Relaxed structures from a DFT study of Hg substituting for Al at the Σ9 (221)[1-10] symmetric tilt grain boundary in fcc Al; one Hg atom per 0.48 nm² of boundary, pulled along its normal at 0 K with the lateral lattice held, 80-site bicrystal 5.6 Å across at its narrowest with boundaries 14 Å apart

They can include metastable forms, forms that only their symmetry keeps from distorting, and reference structures, such as a clean host or a free molecule. Many lattices were held, and may come from another functional. Learned potentials proposed many of the starting structures, and made any amorphous part.

A periodic cell (78 Al and 2 Hg atoms), relaxed in PBEsol with the lattice held, which leaves a tensile stress of 7.1 GPa along z:
80
Lattice="5.6798 0 0 2.8399 8.5197 0 0 0 30.9276" pbc="T T T"
Hg 4.258 5.017 0.453
Al 7.098 4.916 0.579
Al 2.822 7.322 1.639
Al 5.692 7.319 1.641
Al 1.417 1.309 2.095
Al 4.258 1.304 2.122
Al 2.836 3.677 2.884
Al 5.681 3.678 2.882
Al 4.257 6.005 3.842
Al 7.098 5.994 3.808
Al 2.838 8.46 4.373
Al 5.678 8.458 4.376
Al 1.419 2.33 5.096
Al 4.259 2.327 5.117
Al 2.836 4.654 5.989
Al 5.679 4.655 5.983
Al 4.256 7.078 6.615
Al 7.097 7.081 6.604
Al 2.836 0.958 7.283
Al 5.678 0.959 7.285
Al 1.416 3.297 8.159
Al 4.258 3.298 8.162
Al 2.836 5.695 8.843
Al 5.677 5.697 8.831
Al 4.254 8.121 9.462
Al 7.097 8.121 9.456
Al 2.835 1.928 10.328
Al 5.675 1.926 10.349
Al 4.256 4.317 11.069
Al 7.096 4.315 11.072
Al 2.835 6.781 11.638
Al 5.677 6.77 11.603
Al 1.414 0.578 12.564
Al 4.259 0.578 12.563
Al 2.836 2.951 13.322
Al 5.676 2.946 13.351
Al 4.242 5.455 13.804
Al 7.111 5.452 13.806
Al 2.838 7.857 14.867
Hg 5.678 7.761 14.988
Al 1.418 3.506 15.928
Al 4.256 3.507 15.927
Al 2.835 1.317 17.131
Al 5.676 1.288 17.101
Al 4.246 7.326 17.628
Al 7.112 7.325 17.625
Al 2.838 4.867 18.085
Al 5.678 4.865 18.098
Al 1.414 2.653 19.322
Al 4.258 2.653 19.321
Al 2.835 0.139 19.847
Al 5.674 0.149 19.857
Al 4.254 6.158 20.41
Al 7.097 6.157 20.408
Al 2.836 3.927 21.547
Al 5.676 3.93 21.545
Al 1.416 1.453 22.072
Al 4.254 1.453 22.072
Al 2.835 7.505 22.623
Al 5.675 7.507 22.627
Al 4.255 5.268 23.749
Al 7.095 5.269 23.75
Al 2.835 2.8 24.302
Al 5.673 2.801 24.3
Al 1.413 0.326 24.829
Al 4.254 0.327 24.829
Al 2.832 6.618 25.965
Al 5.675 6.618 25.962
Al 1.414 4.108 26.514
Al 4.253 4.116 26.526
Al 2.83 1.603 27.055
Al 5.675 1.603 27.053
Al 4.251 7.91 28.277
Al 7.091 7.908 28.288
Al 2.818 5.45 28.747
Al 5.684 5.45 28.743
Al 4.255 2.939 29.243
Al 1.413 2.969 29.273
Al 2.834 0.748 30.446
Al 5.672 0.75 30.446

A periodic cell (78 Al and 2 Hg atoms), relaxed in PBEsol with the lattice held, which leaves a tensile stress of 7.5 GPa along z:
80
Lattice="5.6798 0 0 2.8399 8.5197 0 0 0 31.7561" pbc="T T T"
Al 7.092 4.83 0.443
Hg 4.252 4.861 0.367
Al 2.821 7.069 1.836
Al 5.688 7.067 1.837
Al 1.415 1.087 2.181
Al 4.255 1.095 2.194
Al 2.824 3.569 2.727
Al 5.683 3.57 2.726
Al 4.254 5.749 4.088
Al 7.094 5.747 4.073
Al 2.835 8.319 4.504
Al 5.675 8.318 4.504
Al 1.415 2.332 5.011
Al 4.255 2.332 5.016
Al 2.833 4.503 6.349
Al 5.675 4.503 6.347
Al 4.256 7.035 6.783
Al 7.096 7.035 6.779
Al 2.836 1.034 7.262
Al 5.676 1.036 7.262
Al 1.416 3.214 8.595
Al 4.255 3.216 8.593
Al 2.836 5.735 9.076
Al 5.677 5.735 9.073
Al 4.257 8.266 9.51
Al 7.098 8.266 9.507
Al 2.837 1.918 10.84
Al 5.677 1.918 10.845
Al 7.097 4.45 11.353
Al 4.258 4.451 11.351
Al 2.838 7.023 11.782
Al 5.679 7.021 11.769
Al 1.41 0.68 13.131
Al 4.269 0.681 13.131
Al 2.837 3.155 13.66
Al 5.676 3.164 13.679
Al 4.245 5.704 14.016
Al 7.111 5.702 14.021
Al 2.841 7.94 15.414
Hg 5.681 7.91 15.491
Al 1.419 3.666 16.233
Al 4.258 3.666 16.233
Al 5.678 1.602 17.726
Al 2.837 1.643 17.768
Al 4.246 7.572 18.086
Al 7.111 7.571 18.085
Al 2.84 5.027 18.401
Al 5.68 5.011 18.416
Al 1.416 2.939 20.006
Al 4.262 2.939 20.004
Al 2.837 0.286 20.377
Al 5.676 0.301 20.382
Al 4.258 6.172 20.762
Al 7.101 6.17 20.761
Al 2.838 4.095 22.31
Al 5.678 4.098 22.312
Al 1.414 1.502 22.652
Al 4.253 1.502 22.651
Al 2.834 7.423 23.037
Al 5.674 7.426 23.039
Al 4.253 5.345 24.574
Al 7.093 5.347 24.577
Al 2.835 2.749 24.963
Al 5.675 2.748 24.962
Al 1.411 0.152 25.303
Al 4.251 0.156 25.303
Al 2.827 6.601 26.852
Al 5.671 6.598 26.852
Al 1.412 3.95 27.232
Al 4.252 3.966 27.236
Al 2.828 1.314 27.61
Al 5.673 1.313 27.609
Al 7.09 7.744 29.214
Al 4.25 7.76 29.196
Al 2.817 5.201 29.53
Al 5.682 5.2 29.528
Al 4.252 2.61 29.845
Al 1.411 2.651 29.888
Al 2.833 0.585 31.381
Al 5.672 0.587 31.381

A periodic cell (78 Al and 2 Hg atoms), relaxed in PBEsol with the lattice held, which leaves a tensile stress of 8.3 GPa along z:
80
Lattice="5.6798 0 0 2.8399 8.5197 0 0 0 32.5845" pbc="T T T"
Hg 4.253 4.646 0.365
Al 7.094 5.009 0.5
Al 2.837 7.024 2.026
Al 5.674 7.025 2.032
Al 1.418 1.054 2.246
Al 4.257 1.05 2.269
Al 2.822 3.568 2.767
Al 5.688 3.567 2.768
Al 4.252 5.683 4.276
Al 7.092 5.69 4.278
Al 2.835 8.311 4.66
Al 5.674 8.311 4.662
Al 1.413 2.365 5.095
Al 4.253 2.358 5.083
Al 2.833 4.474 6.59
Al 5.671 4.474 6.588
Al 4.254 7.046 6.971
Al 7.094 7.045 6.966
Al 2.834 1.092 7.391
Al 5.673 1.097 7.388
Al 1.412 3.196 8.882
Al 4.252 3.202 8.879
Al 2.831 5.763 9.309
Al 5.672 5.763 9.307
Al 4.254 8.332 9.685
Al 7.093 8.331 9.683
Al 2.832 1.933 11.175
Al 5.672 1.926 11.172
Al 4.251 4.495 11.614
Al 7.09 4.496 11.619
Al 2.833 7.11 11.998
Al 5.673 7.116 11.997
Al 1.4 0.719 13.489
Al 4.262 0.72 13.491
Al 2.828 3.227 14.008
Al 5.667 3.229 14.027
Al 4.247 5.773 14.249
Al 7.09 5.774 14.256
Al 2.836 7.835 15.751
Hg 5.677 8.057 15.891
Al 1.408 3.83 16.628
Al 4.248 3.827 16.629
Al 2.829 1.937 18.379
Al 5.67 1.925 18.382
Al 4.241 7.829 18.494
Al 7.11 7.827 18.501
Al 2.833 5.226 18.815
Al 5.672 5.203 18.842
Al 1.412 3.16 20.647
Al 4.251 3.16 20.645
Al 2.834 0.411 20.906
Al 5.675 0.418 20.927
Al 4.255 6.257 21.203
Al 7.096 6.255 21.206
Al 2.831 4.222 22.984
Al 5.67 4.22 22.981
Al 1.415 1.546 23.243
Al 4.252 1.543 23.238
Al 2.835 7.38 23.546
Al 5.675 7.383 23.546
Al 4.249 5.363 25.301
Al 7.089 5.366 25.299
Al 2.835 2.681 25.61
Al 5.671 2.68 25.603
Al 1.414 0.003 25.865
Al 4.253 0.002 25.862
Al 2.826 6.487 27.644
Al 5.667 6.486 27.646
Al 1.41 3.807 27.917
Al 4.251 3.812 27.944
Al 2.834 1.06 28.201
Al 5.672 1.062 28.198
Al 4.248 7.541 30.007
Al 7.088 7.521 30.038
Al 2.815 4.916 30.348
Al 5.683 4.915 30.351
Al 1.414 2.29 30.455
Al 4.255 2.283 30.472
Al 2.834 0.398 32.228
Al 5.675 0.395 32.227

A periodic cell (78 Al and 2 Hg atoms), relaxed in PBEsol with the lattice held, which leaves a tensile stress of 8.7 GPa along z:
80
Lattice="5.6798 0 0 2.8399 8.5197 0 0 0 32.9987" pbc="T T T"
Hg 4.259 4.596 0.355
Al 7.098 5.012 0.521
Al 2.842 6.986 2.096
Al 5.676 6.987 2.101
Al 1.421 1.017 2.261
Al 4.26 1.013 2.286
Al 2.825 3.545 2.795
Al 5.69 3.541 2.8
Al 4.256 5.642 4.355
Al 7.094 5.654 4.363
Al 2.838 8.289 4.723
Al 5.677 8.289 4.726
Al 4.255 2.344 5.128
Al 1.415 2.354 5.138
Al 2.834 4.448 6.692
Al 5.673 4.448 6.689
Al 4.254 7.036 7.055
Al 7.095 7.036 7.054
Al 2.835 1.098 7.459
Al 5.674 1.104 7.453
Al 1.412 3.18 9.011
Al 4.251 3.186 9.005
Al 2.829 5.765 9.421
Al 5.67 5.764 9.418
Al 4.252 8.352 9.777
Al 7.09 8.353 9.775
Al 2.83 1.941 11.33
Al 5.669 1.928 11.327
Al 4.249 4.509 11.746
Al 7.087 4.51 11.749
Al 2.829 7.148 12.107
Al 5.669 7.155 12.112
Al 1.393 0.747 13.658
Al 4.256 0.744 13.664
Al 2.823 3.265 14.194
Al 5.662 3.267 14.225
Al 4.244 5.813 14.366
Al 7.083 5.812 14.374
Al 2.822 7.824 15.921
Hg 5.66 8.099 16.096
Al 1.409 3.895 16.853
Al 4.248 3.889 16.854
Al 2.828 2.031 18.667
Al 5.669 2.017 18.675
Al 4.24 7.906 18.728
Al 7.105 7.906 18.724
Al 2.834 5.294 19.061
Al 5.673 5.271 19.09
Al 1.411 3.22 20.948
Al 4.25 3.219 20.945
Al 2.833 0.45 21.178
Al 5.674 0.457 21.205
Al 4.255 6.292 21.47
Al 7.096 6.294 21.471
Al 5.668 4.25 23.296
Al 2.829 4.253 23.295
Al 1.414 1.566 23.54
Al 4.25 1.563 23.535
Al 2.834 7.385 23.836
Al 5.674 7.387 23.834
Al 4.248 5.363 25.635
Al 7.088 5.367 25.631
Al 2.829 2.67 25.933
Al 5.665 2.666 25.928
Al 4.252 8.501 26.173
Al 7.091 8.5 26.171
Al 2.825 6.459 27.995
Al 5.666 6.458 27.997
Al 1.407 3.774 28.264
Al 4.248 3.78 28.294
Al 2.832 1.01 28.524
Al 5.669 1.008 28.523
Al 4.247 7.479 30.378
Al 7.087 7.459 30.412
Al 2.814 4.846 30.736
Al 5.68 4.844 30.738
Al 1.413 2.204 30.792
Al 4.254 2.197 30.81
Al 2.835 0.335 32.624
Al 5.675 0.328 32.624

A periodic cell (78 Al and 2 Hg atoms), relaxed in RPBE with the lattice held, which leaves a compressive stress of 0.7 GPa along z:
80
Lattice="5.7459 0 0 2.8729 8.6188 0 0 0 27.9353" pbc="T T T"
Hg 4.302 5.27 0.566
Al 7.177 5.292 0.599
Al 2.839 7.673 1.295
Al 5.77 7.671 1.294
Al 1.431 1.515 1.802
Al 4.304 1.521 1.829
Al 2.842 3.808 2.619
Al 5.764 3.805 2.619
Al 7.177 6.221 3.321
Al 4.304 6.249 3.358
Al 2.868 0.041 3.922
Al 5.74 0.04 3.923
Al 1.43 2.383 4.644
Al 4.303 2.397 4.633
Al 2.867 4.782 5.308
Al 5.74 4.781 5.305
Al 4.301 7.202 5.985
Al 7.177 7.196 5.965
Al 2.87 0.957 6.647
Al 5.737 0.958 6.646
Al 1.433 3.347 7.321
Al 4.301 3.347 7.32
Al 2.867 5.727 8.003
Al 5.743 5.722 7.982
Al 4.304 8.143 8.662
Al 7.177 8.141 8.66
Al 2.869 1.909 9.334
Al 5.741 1.921 9.324
Al 1.431 4.265 10.045
Al 4.303 4.265 10.046
Al 2.867 6.703 10.647
Al 5.74 6.676 10.61
Al 1.408 0.499 11.348
Al 4.329 0.497 11.35
Al 2.869 2.783 12.138
Al 5.743 2.79 12.163
Al 4.274 5.251 12.674
Al 7.205 5.251 12.673
Al 2.865 7.632 13.37
Hg 5.738 7.65 13.403
Al 1.437 3.346 14.589
Al 4.313 3.347 14.589
Al 5.747 1.028 15.219
Al 2.875 1.055 15.279
Al 4.283 7.172 15.889
Al 7.21 7.172 15.888
Al 2.874 4.812 16.528
Al 5.746 4.831 16.535
Al 1.431 2.423 17.298
Al 4.319 2.424 17.298
Al 5.747 0.013 17.911
Al 5.748 8.616 17.901
Al 4.307 6.235 18.604
Al 7.187 6.234 18.605
Al 2.873 3.85 19.271
Al 5.746 3.856 19.268
Al 1.438 1.432 19.946
Al 4.309 1.43 19.946
Al 2.873 7.659 20.612
Al 5.745 7.659 20.61
Al 4.309 5.261 21.293
Al 7.181 5.262 21.292
Al 2.873 2.872 21.958
Al 5.743 2.871 21.957
Al 1.435 0.447 22.635
Al 4.307 0.452 22.633
Al 2.868 6.687 23.299
Al 5.746 6.687 23.3
Al 1.434 4.289 23.993
Al 4.306 4.305 24.002
Al 2.861 1.879 24.606
Al 5.75 1.879 24.605
Al 4.306 8.089 25.368
Al 7.179 8.109 25.374
Al 2.842 5.749 26.015
Al 5.77 5.749 26.016
Al 4.306 3.247 26.625
Al 1.432 3.274 26.687
Al 2.867 0.955 27.314
Al 5.742 0.955 27.313

A periodic cell (78 Al and 2 Hg atoms), relaxed in RPBE with the lattice held, which leaves a tensile stress of 2.0 GPa along z:
80
Lattice="5.7459 0 0 2.8729 8.6188 0 0 0 28.7734" pbc="T T T"
Hg 4.298 5.238 0.561
Al 7.172 5.254 0.619
Al 2.839 7.657 1.38
Al 5.759 7.657 1.381
Al 1.428 1.512 1.859
Al 4.301 1.507 1.899
Al 2.847 3.804 2.731
Al 5.754 3.804 2.731
Al 7.174 6.209 3.435
Al 4.301 6.231 3.476
Al 2.865 0.035 4.051
Al 5.739 0.035 4.051
Al 1.428 2.385 4.798
Al 4.301 2.393 4.793
Al 2.864 4.78 5.489
Al 5.739 4.78 5.486
Al 7.175 7.191 6.142
Al 4.3 7.194 6.162
Al 2.868 0.953 6.843
Al 5.738 0.954 6.844
Al 1.431 3.347 7.542
Al 4.301 3.347 7.543
Al 2.866 5.728 8.244
Al 5.741 5.725 8.224
Al 4.302 8.14 8.9
Al 7.177 8.139 8.896
Al 2.868 1.907 9.593
Al 5.741 1.915 9.589
Al 1.43 4.265 10.336
Al 4.304 4.265 10.335
Al 5.74 6.688 10.91
Al 2.868 6.711 10.951
Al 1.415 0.497 11.656
Al 4.321 0.496 11.655
Al 2.869 2.792 12.488
Al 5.741 2.788 12.528
Al 4.282 5.262 13.004
Al 7.203 5.262 13.005
Al 2.869 7.666 13.767
Hg 5.743 7.678 13.827
Al 1.434 3.389 15.02
Al 4.306 3.389 15.021
Al 5.743 1.05 15.712
Al 2.869 1.08 15.782
Al 4.282 7.201 16.388
Al 7.202 7.201 16.388
Al 2.869 4.827 17.044
Al 5.742 4.845 17.047
Al 1.425 2.447 17.833
Al 4.313 2.447 17.833
Al 2.869 0.015 18.459
Al 5.743 0.028 18.466
Al 4.304 6.241 19.173
Al 7.182 6.241 19.174
Al 2.87 3.857 19.865
Al 5.742 3.861 19.864
Al 1.435 1.437 20.549
Al 4.306 1.436 20.549
Al 2.87 7.66 21.228
Al 5.742 7.66 21.229
Al 4.308 5.262 21.931
Al 7.18 5.262 21.932
Al 2.871 2.868 22.612
Al 5.742 2.867 22.612
Al 1.435 0.442 23.296
Al 4.307 0.446 23.295
Al 2.869 6.682 23.987
Al 5.746 6.681 23.988
Al 1.435 4.276 24.694
Al 4.308 4.289 24.701
Al 2.863 1.856 25.327
Al 5.752 1.856 25.326
Al 4.308 8.077 26.113
Al 7.181 8.095 26.116
Al 2.848 5.722 26.773
Al 5.768 5.722 26.773
Al 4.307 3.223 27.376
Al 1.433 3.253 27.446
Al 2.87 0.914 28.14
Al 5.742 0.915 28.14

A periodic cell (78 Al and 2 Hg atoms), relaxed in RPBE with the lattice held, which leaves a tensile stress of 3.8 GPa along z:
80
Lattice="5.7459 0 0 2.8729 8.6188 0 0 0 29.6114" pbc="T T T"
Hg 4.296 5.214 0.537
Al 7.169 5.207 0.643
Al 2.843 7.637 1.461
Al 5.755 7.637 1.464
Al 1.43 1.502 1.92
Al 4.301 1.487 1.975
Al 2.855 3.796 2.836
Al 5.749 3.798 2.832
Al 7.175 6.197 3.549
Al 4.303 6.215 3.595
Al 2.866 0.031 4.175
Al 5.74 0.032 4.173
Al 1.428 2.387 4.945
Al 4.302 2.389 4.95
Al 2.863 4.777 5.666
Al 5.74 4.777 5.659
Al 4.302 7.188 6.338
Al 7.177 7.188 6.318
Al 2.867 0.951 7.036
Al 5.739 0.953 7.039
Al 1.429 3.343 7.76
Al 4.301 3.345 7.764
Al 2.864 5.726 8.483
Al 5.739 5.726 8.463
Al 4.3 8.139 9.14
Al 7.177 8.138 9.134
Al 2.866 1.908 9.849
Al 5.74 1.91 9.856
Al 1.428 4.264 10.628
Al 4.302 4.265 10.626
Al 5.738 6.701 11.206
Al 2.865 6.719 11.251
Al 1.419 0.5 11.967
Al 4.312 0.501 11.965
Al 2.869 2.81 12.827
Al 5.74 2.794 12.885
Al 4.285 5.28 13.335
Al 7.197 5.279 13.339
Al 2.866 7.711 14.158
Hg 5.739 7.702 14.265
Al 1.437 3.418 15.439
Al 4.306 3.419 15.44
Al 5.745 1.068 16.213
Al 2.873 1.106 16.295
Al 4.288 7.234 16.908
Al 7.201 7.234 16.908
Al 2.871 4.839 17.535
Al 5.743 4.853 17.539
Al 1.427 2.471 18.371
Al 4.317 2.471 18.371
Al 2.871 0.035 19.023
Al 5.745 0.045 19.028
Al 4.307 6.242 19.733
Al 7.183 6.242 19.733
Al 2.872 3.865 20.456
Al 5.745 3.868 20.457
Al 1.439 1.443 21.151
Al 4.31 1.443 21.152
Al 2.874 7.657 21.837
Al 5.748 7.657 21.841
Al 4.312 5.265 22.572
Al 7.185 5.266 22.575
Al 2.875 2.861 23.261
Al 5.746 2.861 23.262
Al 1.441 0.435 23.955
Al 4.313 0.439 23.956
Al 2.876 6.681 24.679
Al 5.753 6.681 24.68
Al 1.441 4.259 25.384
Al 4.315 4.269 25.389
Al 2.869 1.832 26.041
Al 5.759 1.832 26.04
Al 4.315 8.069 26.876
Al 7.188 8.084 26.879
Al 2.858 5.687 27.503
Al 5.77 5.688 27.506
Al 4.312 3.197 28.115
Al 1.438 3.234 28.198
Al 2.877 0.885 28.974
Al 5.746 0.886 28.976

A periodic cell (78 Al and 2 Hg atoms), relaxed in RPBE with the lattice held, which leaves a tensile stress of 5.1 GPa along z:
80
Lattice="5.7459 0 0 2.8729 8.6188 0 0 0 30.4495" pbc="T T T"
Hg 4.298 5.197 0.482
Al 7.171 5.126 0.699
Al 2.849 7.597 1.548
Al 5.756 7.595 1.551
Al 1.432 1.474 1.993
Al 4.303 1.451 2.057
Al 2.865 3.776 2.943
Al 5.742 3.777 2.938
Al 4.303 6.19 3.719
Al 7.178 6.174 3.674
Al 2.866 0.018 4.297
Al 5.741 0.02 4.293
Al 1.429 2.382 5.088
Al 4.303 2.377 5.109
Al 2.864 4.771 5.844
Al 5.742 4.772 5.834
Al 4.303 7.185 6.512
Al 7.177 7.188 6.493
Al 2.866 0.954 7.226
Al 5.741 0.956 7.235
Al 1.427 3.349 7.98
Al 4.302 3.35 7.988
Al 2.862 5.735 8.721
Al 5.737 5.739 8.703
Al 4.299 8.152 9.38
Al 7.177 8.153 9.371
Al 2.864 1.928 10.106
Al 5.738 1.923 10.128
Al 4.301 4.288 10.915
Al 7.172 4.285 10.923
Al 5.736 6.735 11.495
Al 2.862 6.75 11.541
Al 1.425 0.528 12.278
Al 4.302 0.529 12.274
Al 5.738 2.833 13.22
Al 2.866 2.855 13.155
Al 4.285 5.328 13.662
Al 7.191 5.327 13.667
Al 2.866 7.795 14.516
Hg 5.738 7.731 14.731
Al 1.434 3.448 15.83
Al 4.303 3.448 15.833
Al 5.742 1.097 16.714
Al 2.868 1.152 16.819
Al 4.289 7.283 17.447
Al 7.195 7.284 17.443
Al 2.868 4.855 17.984
Al 5.741 4.863 17.992
Al 1.423 2.515 18.916
Al 4.315 2.514 18.915
Al 2.869 0.066 19.587
Al 5.741 0.077 19.593
Al 4.304 6.242 20.274
Al 7.18 6.241 20.27
Al 2.869 3.881 21.057
Al 5.743 3.885 21.064
Al 1.436 1.452 21.751
Al 4.306 1.453 21.753
Al 5.746 7.65 22.435
Al 2.871 7.65 22.429
Al 4.308 5.274 23.227
Al 7.183 5.274 23.233
Al 2.874 2.851 23.908
Al 5.745 2.852 23.909
Al 1.438 0.42 24.599
Al 4.311 0.424 24.606
Al 2.874 6.683 25.392
Al 5.75 6.682 25.39
Al 1.439 4.227 26.068
Al 4.312 4.239 26.073
Al 2.866 1.791 26.747
Al 5.757 1.79 26.746
Al 4.313 8.061 27.672
Al 7.185 8.069 27.68
Al 2.86 5.64 28.213
Al 5.765 5.64 28.216
Al 4.312 3.155 28.844
Al 1.438 3.209 28.95
Al 2.876 0.858 29.832
Al 5.745 0.858 29.834

A periodic cell (78 Al and 2 Hg atoms), relaxed in RPBE with the lattice held, which leaves a tensile stress of 6.0 GPa along z:
80
Lattice="5.7459 0 0 2.8729 8.6188 0 0 0 31.2875" pbc="T T T"
Hg 4.3 5.302 0.295
Al 7.171 4.977 0.904
Al 2.849 7.525 1.665
Al 5.75 7.522 1.667
Al 1.427 1.42 2.084
Al 4.3 1.388 2.118
Al 2.879 3.701 3.125
Al 5.725 3.704 3.115
Al 7.176 6.123 3.82
Al 4.302 6.138 3.857
Al 5.74 8.604 4.426
Al 8.609 8.606 4.422
Al 1.428 2.344 5.258
Al 4.304 2.33 5.315
Al 2.865 4.754 6.025
Al 5.742 4.757 6.013
Al 4.303 7.172 6.682
Al 7.177 7.178 6.676
Al 2.862 0.94 7.433
Al 5.744 0.943 7.447
Al 1.426 3.361 8.177
Al 4.308 3.364 8.192
Al 2.866 5.745 8.945
Al 5.74 5.751 8.94
Al 4.301 8.166 9.612
Al 7.178 8.169 9.597
Al 2.866 1.974 10.309
Al 5.741 1.961 10.365
Al 4.302 4.32 11.197
Al 7.179 4.317 11.202
Al 2.867 6.801 11.802
Al 5.742 6.786 11.767
Al 1.445 0.602 12.509
Al 4.292 0.605 12.499
Al 2.869 2.917 13.508
Al 5.742 2.886 13.54
Al 4.294 5.402 13.956
Al 7.194 5.401 13.959
Al 2.875 7.944 14.718
Hg 5.746 7.627 15.33
Al 1.432 3.443 16.187
Al 4.303 3.44 16.19
Al 5.739 1.083 17.184
Al 2.865 1.186 17.373
Al 4.288 7.316 18.067
Al 7.189 7.317 18.068
Al 2.867 4.836 18.402
Al 5.74 4.841 18.414
Al 4.316 2.55 19.487
Al 1.417 2.552 19.49
Al 2.865 0.096 20.184
Al 5.738 0.109 20.203
Al 4.3 6.221 20.826
Al 7.176 6.219 20.821
Al 2.865 3.891 21.682
Al 5.739 3.897 21.703
Al 1.432 1.461 22.366
Al 4.3 1.46 22.369
Al 2.865 7.638 23.013
Al 5.74 7.636 23.016
Al 4.302 5.291 23.899
Al 7.177 5.29 23.9
Al 2.869 2.848 24.546
Al 5.737 2.848 24.548
Al 1.43 0.412 25.212
Al 4.305 0.418 25.232
Al 2.866 6.708 26.093
Al 5.742 6.707 26.087
Al 1.431 4.199 26.711
Al 4.304 4.213 26.73
Al 2.854 1.76 27.428
Al 5.752 1.757 27.425
Al 4.302 8.086 28.498
Al 7.175 8.092 28.512
Al 2.852 5.611 28.847
Al 5.754 5.612 28.845
Al 4.305 3.123 29.543
Al 1.431 3.226 29.731
Al 2.866 0.868 30.722
Al 5.738 0.864 30.725

A periodic cell (78 Al and 2 Hg atoms), relaxed in RPBE with the lattice held, which leaves a tensile stress of 5.2 GPa along z:
80
Lattice="5.7459 0 0 2.8729 8.6188 0 0 0 32.1256" pbc="T T T"
Al 1.405 4.19 0.368
Hg 4.276 4.902 0.356
Al 2.856 0.003 1.741
Al 5.723 0.008 1.735
Al 1.418 2.32 2.545
Al 4.291 2.287 2.69
Al 2.848 4.74 3.089
Al 5.732 4.742 3.083
Al 4.291 7.113 3.798
Al 7.166 7.124 3.793
Al 2.847 0.849 4.744
Al 5.739 0.852 4.743
Al 1.418 3.295 5.32
Al 4.291 3.292 5.38
Al 2.855 5.695 6.039
Al 5.73 5.702 6.027
Al 7.166 8.057 6.839
Al 4.294 8.047 6.857
Al 2.855 1.856 7.547
Al 5.734 1.86 7.551
Al 1.415 4.239 8.206
Al 4.299 4.241 8.212
Al 2.856 6.633 8.994
Al 5.735 6.64 9.003
Al 1.419 0.411 9.724
Al 4.298 0.416 9.703
Al 2.859 2.778 10.443
Al 5.732 2.753 10.542
Al 4.297 5.168 11.036
Al 7.169 5.167 11.04
Al 2.86 7.625 11.897
Al 5.737 7.642 11.885
Al 1.431 1.487 12.773
Al 4.299 1.485 12.772
Al 4.296 5.72 13.77
Al 7.203 5.712 13.777
Al 5.749 3.246 14.635
Al 2.876 3.288 14.632
Al 2.883 8.258 14.725
Hg 5.754 7.827 15.343
Al 1.44 2.712 17.187
Al 4.317 2.707 17.188
Al 5.749 0.187 17.618
Al 2.876 0.298 18
Al 4.3 6.633 18.949
Al 7.2 6.631 18.945
Al 2.878 4.154 19.327
Al 5.75 4.171 19.295
Al 1.423 1.736 20.127
Al 4.33 1.735 20.127
Al 2.876 8.003 21.038
Al 5.749 8.007 21.013
Al 4.316 5.493 21.648
Al 7.183 5.49 21.644
Al 2.877 3.101 22.325
Al 5.749 3.112 22.36
Al 1.442 0.74 23.144
Al 4.309 0.741 23.156
Al 2.876 6.906 23.785
Al 5.753 6.908 23.796
Al 4.311 4.519 24.562
Al 7.189 4.518 24.567
Al 2.876 2.128 25.294
Al 5.753 2.124 25.291
Al 4.312 8.276 25.945
Al 7.189 8.281 25.957
Al 2.877 5.906 26.774
Al 5.753 5.903 26.768
Al 1.441 3.495 27.492
Al 4.315 3.499 27.457
Al 2.869 1.024 28.075
Al 5.758 1.022 28.075
Al 4.313 7.266 28.992
Al 7.184 7.277 28.999
Al 2.865 4.892 29.74
Al 5.758 4.893 29.754
Al 4.312 2.425 30.14
Al 1.441 2.444 30.256
Al 2.881 0.121 31.056
Al 5.746 0.119 31.052

A periodic cell (78 Al and 2 Hg atoms), relaxed in RPBE with the lattice held, which leaves a tensile stress of 6.2 GPa along z:
80
Lattice="5.7459 0 0 2.8729 8.6188 0 0 0 31.7066" pbc="T T T"
Hg 4.298 5.349 0.213
Al 7.165 4.942 1.016
Al 2.849 7.486 1.738
Al 5.741 7.484 1.744
Al 1.423 1.397 2.118
Al 4.296 1.354 2.153
Al 2.877 3.659 3.226
Al 5.719 3.663 3.214
Al 4.297 6.114 3.939
Al 7.173 6.098 3.909
Al 5.736 8.592 4.5
Al 8.603 8.594 4.495
Al 1.424 2.327 5.36
Al 4.3 2.311 5.42
Al 2.862 4.749 6.123
Al 5.739 4.752 6.11
Al 4.3 7.169 6.779
Al 7.174 7.177 6.775
Al 2.858 0.937 7.543
Al 5.742 0.939 7.559
Al 1.422 3.366 8.278
Al 4.306 3.369 8.294
Al 2.864 5.748 9.065
Al 5.737 5.756 9.061
Al 4.299 8.173 9.729
Al 7.175 8.176 9.716
Al 2.865 1.995 10.416
Al 5.74 1.979 10.478
Al 4.301 4.333 11.337
Al 7.18 4.33 11.345
Al 2.866 6.827 11.929
Al 5.741 6.81 11.9
Al 1.447 0.643 12.624
Al 4.289 0.647 12.613
Al 5.744 2.91 13.721
Al 2.87 2.952 13.687
Al 4.298 5.442 14.093
Al 7.19 5.439 14.1
Al 2.874 7.982 14.823
Hg 5.743 7.576 15.627
Al 1.437 3.413 16.363
Al 4.307 3.407 16.365
Al 5.742 1.054 17.41
Al 2.868 1.19 17.667
Al 4.292 7.312 18.386
Al 7.192 7.314 18.379
Al 2.87 4.806 18.597
Al 5.743 4.813 18.597
Al 1.419 2.572 19.791
Al 4.322 2.567 19.787
Al 2.869 0.106 20.483
Al 5.741 0.117 20.511
Al 4.304 6.204 21.114
Al 7.178 6.201 21.101
Al 2.868 3.892 22.009
Al 5.742 3.899 22.038
Al 1.435 1.461 22.675
Al 4.301 1.46 22.679
Al 2.866 7.627 23.303
Al 5.743 7.626 23.305
Al 4.303 5.299 24.242
Al 7.179 5.298 24.243
Al 2.872 2.847 24.868
Al 5.739 2.846 24.873
Al 1.431 0.408 25.508
Al 4.306 0.416 25.537
Al 2.869 6.725 26.444
Al 5.744 6.722 26.432
Al 1.433 4.189 27.036
Al 4.304 4.201 27.062
Al 2.852 1.739 27.761
Al 5.754 1.736 27.757
Al 4.303 8.113 28.949
Al 7.176 8.119 28.949
Al 2.855 5.612 29.167
Al 5.754 5.613 29.157
Al 4.305 3.118 29.881
Al 1.431 3.252 30.136
Al 2.866 0.9 31.18
Al 5.736 0.893 31.182
